DFT results

r2SCAN+U run on FeO6SrTe2 (space group #15) finished: hole effective mass mh* at 13° from the (001) normal = 24 m0, hole effective mass at 13° from the a axis = 36 m0
r2SCAN+rVV10 run on K2Se4SrTh (space group #10) finished: hole effective mass along the b axis = 0.63 m0, mh* (8° from a*) = 1.2 m0, m* of holes at 8° from the c-axis = 3.7 m0
r2SCAN run on F9NaNp2 (space group #62) finished: a-axis hole mass mh,a = 9.2 m0, c-axis hole mass mh,c = 19 m0
r2SCAN run on LaAgP4O12 (space group P21/c) finished: c-axis hole mass mh,c = 43 m0